Formula & Functional & Remark & Thermochemical threshold at 0 K [eV] \\
\hline
EI fragmentation LuBr + e⁻ → Br⁺ + Lu + 2e⁻ in the gas phase & PBE0-D3(BJ)//ωB97X-D3(BJ) & not checked against measurements; includes a large, rough spin-orbit shift; an atom's spin-orbit lowering may be too small & 16.59 \\
the gas-phase dissociative ionization e⁻ + ZnMe(SH) → Zn(SH) + CH3⁺ + 2 e⁻ & ωB97M-V//ωB97X-D3(BJ) & not checked against measurements & 12.89 \\